First-principles data

When the gas-phase addition reaction of WOCl<sub>4</sub> with H<sub>2</sub> giving WH(OH)Cl<sub>4</sub> is calculated with ωB97X-D3(BJ), the reaction entropy at 298 K and 1 bar is -108.8 J/(mol K) and the zero-point contribution to the reaction enthalpy is 25.9 kJ/mol.
We ran DFT (r2SCAN) on a Ga atom (bonded to 4 O; 3.33 Å from the defect) at interstitial H (charge +1; as a hydroxyl; nearest metals Ga at 2.4 Å, Zn at 2.4 Å, In at 3.1 Å, Ga at 3.3 Å and Ga at 3.3 Å) in a-InGaZnO<sub>4</sub> (low density, 5.24 g/cc) (remark: such values missed their lab check; a learned potential made the glass) and found that its quadrupole coupling C_Q of ⁷¹Ga is 24.3 MHz and its field-gradient asymmetry η is 0.46.
When Hf at the Σ5 (310)[001] symmetric tilt grain boundary in bcc Mo (substituting on the most compressed Mo site, one solute atom per 0.78 nm²) is calculated with DFT (r2SCAN) (remark: this method missed its lab check), the segregation energy from a substitutional site in bulk Mo (negative if bound) is 0.11 eV.
When the reaction TiI4* + SiH3* → TiI3* + SiH3I* on the Si-terminated C54-TiSi2(111) surface is calculated with harmonic transition-state theory on RPBE//rev-vdW-DF2, the log10 of the forward rate constant in s⁻¹ (200 °C, per site at unit coverages) is 5.7, the log10 of the forward rate constant in s⁻¹ (300 °C, per site at unit coverages) is 6.8 and the log10 of the forward rate constant in s⁻¹ (400 °C, per site at unit coverages) is 7.5.
When the reaction Y* + 3 F* + 2 NH3(g) → Y vacancy + YF3(NH3)2(g) at a top Y atom (originally bonded to 8 F) on YF<sub>3</sub>(010) (A = 1.66 nm² per surface cell) is calculated with RPBE//r2SCAN+rVV10 (remark: not checked against measurements), the overall reaction energy per atom removed is 1.61 eV.
We ran PBE0-D3(BJ)/SMD//B3LYP-D4 on the aqueous cleavage of the Si-O bond of SiF-O at a corner of the cage Si4O6, whose other corners bear H (a cluster model of SiO2) by water (3 further explicit waters, in pure water, associative path) (remark: this method missed its lab check) and found that its Gibbs energy of the reactant complex relative to the separated reactants (25 °C) is 24.6 kJ/mol, its Gibbs energy of the first transition state relative to the separated reactants (Si-O forms, 25 °C) is 32.6 kJ/mol, its Gibbs energy of the first intermediate relative to the separated reactants (adduct, 25 °C) is 12.6 kJ/mol, its Gibbs energy of the second transition state relative to the separated reactants (H transfer, 25 °C) is 20.1 kJ/mol, its Gibbs energy of the second intermediate relative to the separated reactants (adduct, 25 °C) is 18.3 kJ/mol and its Gibbs energy of the product complex relative to the separated reactants (25 °C) is -72.2 kJ/mol.
We ran hybrid DFT (HSE06) on H on O's site in α-NbO2 (I41/a) (on the 16f site with 3 Nb neighbours at a mean 2.04 Å, with the pure elements as reservoirs) (remark: a lower state may be missing; not checked against measurements) and found that its formation energy with Fermi level in mid gap is 4.40 eV, its most stable charge with Fermi level in mid gap is 1 e, its formation energy with Fermi level at valence band top (charge +1) is 3.65 eV and its formation energy with Fermi level at valence band top (charge -1) is 6.10 eV.
When O atoms randomly occupying interstitial sites in cubic nickel disilicide (#225) (2.9 defects per 100 lattice sites) is calculated with DFT (PBEsol), the root-mean-square displacement of the atoms from their lattice sites is 0.16 Å, the largest principal strain against the perfect crystal at equal volume (in any cell, uncertain by up to 2 points) is 0.7 %, the mean number of Si neighbors of an interstitial is 2 and the mean number of Ni neighbors of an interstitial is 1.
When a vacancy of N next to interstitial H in h-BN (P63/mmc) (at the measured lattice, charge +1, spin 1/2, about Cs symmetry, nucleus: N with 3 B at 1.39 to 1.47 Å, 1.39 Å from the atom with the most spin, mean of 2 alike) is calculated with DD-PBE0 on HSE06 geometries (remark: this charge is never the stable one), the isotropic ¹⁴N hyperfine coupling a is 9.59 MHz, the axial ¹⁴N hyperfine coupling b (A∥ = a + 2b) is 2.05 MHz, the quadrupole coupling eQVzz/h of ¹⁴N is 0.44 MHz and the net spin on the atom (in its Voronoi cell) is 0.025 electrons.
We ran DFT (LDA) on AbA-BcB-AbA-BcB-stacked 4-layer WSe<sub>2</sub> (stacking listed bottom to top, anions in uppercase, symmetric dual-gate doping, electronic temperature 300 K, fixed atomic positions) (remark: not checked against measurements) and found that its share of the carriers on layer 3 from the bottom with 1×10¹³ electrons per cm² is 0.37, its share of the carriers on layer 4 from the bottom with 1×10¹³ electrons per cm² is 0.15, its share of the carriers on layer 1 from the bottom with 3×10¹³ electrons per cm² is 0.23, its share of the carriers on layer 2 from the bottom with 3×10¹³ electrons per cm² is 0.26, its share of the carriers on layer 3 from the bottom with 3×10¹³ electrons per cm² is 0.33 and its share of the carriers on layer 4 from the bottom with 3×10¹³ electrons per cm² is 0.18.
When non-polar orthorhombic HfO<sub>2</sub> (space group Pbcn) with substitutional tantalum at 12.5% of cation sites and charge-compensating vacancies at 3.12% of cation sites (zero pressure, one Hf<sub>27</sub>Ta<sub>4</sub>O<sub>64</sub> SQS) is calculated with DFT (PBEsol) (remark: not checked against measurements), the energy relative to the polar Pca21 phase is 34.9 meV per formula unit.
When MoOI<sub>4</sub> adspecies on the Si termination of Mo<sub>5</sub>Si<sub>3</sub>(110) is calculated with detailed balance with unit sticking on RPBE//rev-vdW-DF2 (remark: the same calculation in rev-vdW-DF2 missed its lab check on binding energies; some starts fell apart, so it may be short-lived), the log10 of the desorption rate constant in s⁻¹ (200 °C) is -5.1, the log10 of the desorption rate constant in s⁻¹ (300 °C) is -0.9 and the log10 of the desorption rate constant in s⁻¹ (400 °C) is 2.0.